First-principles data

According to rev-vdW-DF2, (CH3)3CNH2 on I/Mo(110) at an I precoverage of 5.3 atoms/nm² (A = 1.12 nm²) (remark: this method missed its lab check on clean surfaces) has an adsorbate binding energy (negative = attractive) of -0.72 eV and a ΔE_ads relative to the clean surface (positive = weaker adsorption) of 0.62 eV. At the optB88-vdW//rev-vdW-DF2 level, cyclo[CH2CH2CH2CH2CHCH] adsorbed on Ir(100) (remark: the same calculation in rev-vdW-DF2 missed its lab check) shows an adsorbate binding energy (negative = attractive) of -1.74 eV and a formation energy (reference species: CH4(g), H2(g)) of 3.47 eV.